At the r²SCAN+rVV10 level, the Ga2O3(0001) (corundum type)–Mo(110) interface shows a film–substrate separation of 1.93 Å.

According to r²SCAN+rVV10 with HSE06 band edges, an orthorhombic RuSb2(101)/cubic Sc2O3(100) heterostructure has a barrier height for holes going from RuSb2 to Sc2O3 of 3.07 eV and a barrier height for electrons going from Sc2O3 to RuSb2 of -2.10 eV.

According to r²SCAN+rVV10, Pm-3m Sc3InN(100) on Pm-3m CsPbF3(100) has a shortest nearest-neighbour distance across the interface of 1.94 Å and an interfacial dipole shift of 0.916 eV.

According to r²SCAN+rVV10, a monoclinic Zn3Mo2O9(001)/cubic GaAs(111)B stack has a work of separation (WoS) of 0.643 J m-2, a shortest nearest-neighbour distance across the interface of 1.86 Å and an interfacial dipole shift of -0.221 eV.

At the r²SCAN+rVV10 level, I4/mmm In(101) on P-3m1 Ni2In3(0001) shows a work of separation (WoS) of 1.58 J m-2, a shortest nearest-neighbour distance across the interface of 2.65 Å and a contact potential difference Φ(In) − Φ(Ni2In3) of -0.333 eV.

According to r²SCAN+rVV10 with HSE06 band edges, Cmc21 Bi2SiO5(100) on I-4 Cu2ZnSnS4(100) has a barrier height for holes going from Bi2SiO5 to Cu2ZnSnS4 of -2.40 eV and a barrier height for electrons going from Cu2ZnSnS4 to Bi2SiO5 of 0.0111 eV.

At the r²SCAN+rVV10 level, a cubic YB12(110)/cubic ZnS(110) stack (remark: this method failed a lab check: work of separation) shows a work of separation (WoS) of 1.60 J m-2.

According to r²SCAN+rVV10, Fm-3m BaO(100) on Fm-3m CaO(100) has a work of separation (WoS) of 0.419 J m-2, a shortest nearest-neighbour distance across the interface of 2.43 Å and an interfacial dipole shift of -0.247 eV.

According to r²SCAN+rVV10, an orthorhombic GeS(100)/tetragonal Tb2O2Te(101) stack has a work of separation (WoS) of 0.778 J m-2, a shortest nearest-neighbour distance across the interface of 1.87 Å and an interfacial dipole shift of 1.43 eV.

According to r²SCAN+rVV10, a vertical Ca(OH)2/HfS2 heterostructure of monolayers has an interlayer binding energy of 12.3 meV/Å², an interfacial distance of 2.28 Å and a dipole-induced potential step at the interface of -0.215 eV.

At the r²SCAN+rVV10 with HSE06 band edges level, fcc Au(110) on a tetragonal MgSiAs2(101) substrate (remark: this method failed a lab check: a barrier's change between two metals on one substrate) shows an Ec − EF at the interface of 1.07 eV and an EF − Ev at the interface of 0.685 eV.

According to r²SCAN+rVV10, Fm-3m TiN(100) on R-3m Ba2PCl(10-14) has a shortest nearest-neighbour distance across the interface of 2.75 Å and an interfacial dipole shift of 0.608 eV.

According to r²SCAN, W3Y on amorphous ZrO2 (remark: a learned potential made the glass; this method failed a lab check: effective work function on HfO₂) has an effective metal work function of 3.61 eV.

At the r²SCAN level, an α-FeSi2 contact to CdTe(001) shows an interface energy per unit area of 1.88 J m-2.

According to r²SCAN+rVV10 with HSE06 band edges, an orthorhombic RuP2(010)/hexagonal MoSe2(0001) heterostructure has a barrier height for holes going from RuP2 to MoSe2 of -0.649 eV and a barrier height for electrons going from MoSe2 to RuP2 of -1.00 eV.

At the r²SCAN+rVV10 with HSE06 band edges level, ZrSe3 on HfNBr (remark: this method failed a lab check: barrier for holes) shows a barrier height for holes going from HfNBr to ZrSe3 of -1.21 eV.

According to r²SCAN+rVV10, a cubic ZrO2(110)/cubic YNiBi(110) stack has a work of separation (WoS) of 1.87 J m-2, a shortest nearest-neighbour distance across the interface of 2.05 Å and an interfacial dipole shift of -1.39 eV.

According to r²SCAN+rVV10 with HSE06 band edges, fcc Au(100) on an orthorhombic Te2SO7(010) substrate (remark: this method failed a lab check: a barrier's change between two metals on one substrate) has an Ec − EF at the interface of 0.499 eV and an EF − Ev at the interface of 4.33 eV.

At the r²SCAN+rVV10 level, a hexagonal Ru(10-10)/orthorhombic GeF2(101) stack (remark: this method failed a lab check: work of separation) shows a work of separation (WoS) of 1.69 J m-2.

According to r²SCAN+rVV10 with HSE06 band edges, P4/nmm ZrS(001) on P21/c NdS2(100) (remark: this method failed a lab check: a barrier's change between two metals on one substrate; 4f levels left out) has an Ec − EF at the interface of -0.452 eV and an EF − Ev at the interface of 1.47 eV.

At the r²SCAN level, a (101)-oriented surface of ZrNi2Al5 in I4/mmm (nonmagnetic calculation) shows a surface energy σ of 1.8 J m-2.

At the r²SCAN+rVV10 level, the rock salt-structured KCl(110)–Bi(0001) interface (remark: this method failed a lab check: a work of adhesion's change between two substrates) shows an interfacial cleavage energy of 0.190 J m-2, a work of adhesion (lesser of the work of separation and twice the metal surface energy) of 0.195 J m-2 and a contact angle θ of 112 degrees.

At the r²SCAN+rVV10 level, a fcc Al(100)/tetragonal Cu2CdGeSe4(001) stack shows a shortest nearest-neighbour distance across the interface of 2.52 Å and an interfacial dipole shift of -0.0239 eV.

According to r²SCAN+rVV10, P-6m2 NbN(10-10) on Fm-3m SrO(100) has a shortest nearest-neighbour distance across the interface of 2.85 Å and an interfacial dipole shift of 1.63 eV.

According to r²SCAN+rVV10, a β-TeO3(01-12)/cubic HfO2(110) stack, lattice match 2 has a work of separation (WoS) of 1.17 J m-2, a shortest nearest-neighbour distance across the interface of 2.06 Å and an interfacial dipole shift of 1.45 eV.

According to r²SCAN+rVV10, a cubic Y3Al5O12(100)/chalcopyrite CuAlTe2(001) stack has a shortest nearest-neighbour distance across the interface of 1.69 Å.

According to r²SCAN+rVV10 with HSE06 band edges, a cubic AlAs(110)/orthorhombic SrSnO3(001) heterostructure has a barrier height for holes going from AlAs to SrSnO3 of 3.36 eV and a barrier height for electrons going from SrSnO3 to AlAs of 1.76 eV.

At the r²SCAN+rVV10 level, a cubic TiRu(100)/4H SiC(10-10) stack (remark: this method failed a lab check: work of separation) shows a work of separation (WoS) of 3.99 J m-2.

At the r²SCAN+rVV10 level, a rock-salt ErAs(100)/γ-AgI(100) stack (remark: this method failed a lab check: work of separation) shows a work of separation (WoS) of 0.599 J m-2.

At the G0W0@r²SCAN (with r²SCAN's spin-orbit coupling added) level, Ba3(AsO4)2 (barium arsenate) in R-3m shows a theoretical minimum direct band gap (G0W0+SOC) of 7.53 eV and a theoretical G0W0+SOC direct–fundamental gap difference of 0.21 eV.

According to r²SCAN+rVV10, a tetragonal NbPd3(001)/cubic LaN(100) stack has a shortest nearest-neighbour distance across the interface of 2.01 Å and an interfacial dipole shift of 2.58 eV.

According to r²SCAN, LiNpSb2 in P4/nmm has a theoretical band gap of 0.0 eV.